Computed values

Sn2WMoS8 in Pmm2 by PBE+D3(BJ) → longest distance from Mo to its first shell of neighbours 2.428 Å
W$_2$MoReSe$_8$ in Pm, uniaxial strain ∥ [100]: +2.4% by PBE+D3(BJ) → longest distance from Mo to its first shell of neighbours 2.858 Å, mean transverse strain -0.633 %
W$_5$Mo in Cmmm, uniaxial strain ∥ [100]: -1% by PBE → longest distance from Mo to its first shell of neighbours 2.756 Å, mean transverse strain 0.290 %
W3MoSi8 in P2/m, -1.5% biaxial strain in the (010) plane by r2SCAN → longest distance from Mo to its first shell of neighbours 2.613 Å, strain normal to the (010) plane 0.510 %
ordered W$_{0.25}$Mo$_{0.75}$O$_3$ in Pm, uniaxial strain ∥ [100]: +1.5% by rVV10 → longest distance from Mo to its first shell of neighbours 2.226 Å, mean transverse strain -0.457 %
ordered W$_{0.5}$Mo$_{0.5}$S$_2$ in Pm, (001)-plane biaxial strain: +2.25% by PBE+D3(BJ) → longest distance from Mo to its first shell of neighbours 2.425 Å, strain normal to the (001) plane -1.134 %
MoRuN2 in Cmc21, +1% biaxial strain in the (001) plane by PBE → longest distance from Mo to its first shell of neighbours 2.291 Å, strain normal to the (001) plane -1.112 %
Mo3CrN4 in C2/m, at 10 GPa by PBEsol → longest distance from Mo to its first shell of neighbours 2.141 Å, change in volume -2.602 %
W5MoN6 in Imm2, +3% biaxial strain in the (001) plane by r2SCAN → longest distance from Mo to its first shell of neighbours 2.560 Å, strain normal to the (001) plane -1.638 %
ordered W$_{0.75}$Mo$_{0.25}$O$_3$ in Pmm2, uniaxial strain ∥ [001]: +3% by PBEsol → longest distance from Mo to its first shell of neighbours 1.890 Å, mean transverse strain -0.469 %
ordered W$_{0.5}$Mo$_{0.5}$ in Cmmm by PBEsol → longest distance from Mo to its first shell of neighbours 2.724 Å
ordered W$_{0.5}$Mo$_{0.5}$Te$_2$ in Pmmn, uniaxial strain ∥ [001]: -0.75% by rVV10 → longest distance from Mo to its first shell of neighbours 2.765 Å, mean transverse strain 0.156 %
NbMo in Cmmm, +1.5% biaxial strain in the (100) plane by r2SCAN → longest distance from Mo to its first shell of neighbours 2.825 Å, strain normal to the (100) plane -1.113 %
WMo$_2$ in Fmmm, uniaxial strain ∥ [001]: +3% by PBEsol → longest distance from Mo to its first shell of neighbours 2.767 Å, mean transverse strain -0.872 %